Calculated properties

At the HSE06+SOC level, hole carriers in HfAuIn (space group F4̄3m, #216) shows a thermoelectric power at 300 K and a carrier density of 1e+18 cm⁻³ of 571 μV/K, a thermoelectric power at 300 K and a carrier density of 1e+19 cm⁻³ of 373 μV/K, a thermoelectric power at 300 K and a carrier density of 1e+20 cm⁻³ of 183 μV/K and a thermoelectric power at 300 K and a carrier density of 1e+21 cm⁻³ of 49 μV/K. According to HSE06+SOC, holes in Mo3Te2Se2S2 (space group P3m1) has a thermoelectric power at 300 K and a carrier density of 1e+18 cm⁻³ of 22 μV/K, a thermoelectric power at 300 K and a carrier density of 1e+19 cm⁻³ of 22 μV/K, a thermoelectric power at 300 K and a carrier density of 1e+20 cm⁻³ of 20 μV/K and a thermoelectric power at 300 K and a carrier density of 1e+21 cm⁻³ of 15 μV/K. At the r2SCAN meta-GGA level, HfFe₆Ge₆ (space group P6/mmm, #191) shows a one-dimensional rms displacement of Hf atoms at 0 K of 0.031 Å, a one-dimensional rms displacement of Fe atoms at 0 K of 0.039 Å and a one-dimensional rms displacement of Ge atoms at 0 K of 0.039 Å. According to r2SCAN meta-GGA, Bi₂O₂(SeO₄) (space group Ccce, #68) (at a temperature of 300 K) has a median mean free path of heat-carrying phonons of 2.9 nm, a κ-weighted median phonon speed of 2.0 km/s and a median relaxation time τ of the heat carriers of 2.0 ps. According to r2SCAN+U and PBEsol+U, CeCrS₃ (space group Pnma, #62) has a position of the strongest infrared absorption band of 239 cm⁻¹, a maximum IR mode intensity of 415 km/mol, a total infrared absorption intensity of 2431 km/mol and a largest ω_LO among the polar modes of 377 cm⁻¹. According to r2SCAN meta-GGA, Be₂Sn₂AsP₃ (space group C2, #5) has a largest ω_LO among the polar modes of 581 cm⁻¹. At the r2SCAN+rVV10 level, disodium diselenide (Na₂Se₂) (space group P6₃/mmc, #194) shows a vibrational contribution to the free energy at 50 K of 24 meV/atom, a vibrational contribution to the free energy at 100 K of 18 meV/atom, a vibrational contribution to the free energy at 200 K of -6 meV/atom, a vibrational contribution to the free energy at 298 K of -41 meV/atom, a vibrational contribution to the free energy at 600 K of -194 meV/atom and a vibrational contribution to the free energy at 1000 K of -456 meV/atom. According to r2SCAN meta-GGA, YbHCl (space group P4/nmm) has a one-dimensional rms displacement of Yb atoms at 298 K of 0.093 Å, a one-dimensional rms displacement of H atoms at 298 K of 0.147 Å and a one-dimensional rms displacement of Cl atoms at 298 K of 0.101 Å.